DFT results

clean c-TaN(100) with a distorted structure, surface Ta atom (bonded to 5 N, and to Cl of the adsorbate; 0.5 Å below the adsorbate-free surface's top heavy atom) beside reacted HCl (split into Cl (on Ta) and H (on Ta)), areal coverage of 0.65 per square nanometer by PBEsol ΔSCF on r2SCAN+rVV10 geometries (remark: its lab check passed, but had no case like this; the thin slab distorts; the surface is metastable, as it has a lower form; the slab is probably too thin, so it may be 0.4 eV off; its calibration, in a metal, may not carry over; other products may be lower) → BE(Ta 4f7/2) relative to the Fermi edge with single-line experimental calibration 23.92 eV